DFT results

compound, system, functional, remark, result
non-crystalline Al₂O₃ carrying 7.2 fluorine atoms per nm² of surface, "surface Al atom (bonded to F and 3 O; 1.6 Å below the adsorbate-free surface's top heavy atom) beside intact adsorbed HBr, adsorbate coverage of 0.90 per nm²", r2SCAN ΔSCF on r2SCAN+rVV10 geometries, "its lab check passed, but had no case like this; one small patch, and a learned potential made the glass; the surface is metastable, as it has a lower form; a bond of the surface opens", "ΔE_B(Al 2p3/2) relative to the substrate line -0.16 eV; Al 2p3/2 core-level shift excluding final-state screening, relative to the same line of the substrate -0.61 eV; final-state contribution to the Al 2p3/2 core-level shift relative to the substrate peak 0.45 eV"
(10-10) surface of AlN with one NH₂ group bound to each outermost aluminum atom and one hydrogen atom to each outermost nitrogen atom, surface Al atom (bonded to 4 N; 2.7 Å below the surface's top heavy atom; one of 6 alike), PBEsol ΔSCF on r2SCAN+rVV10 geometries, "its lab check passed, but had no case like this", ΔE_B(Al 2p3/2) relative to the substrate line 0.15 eV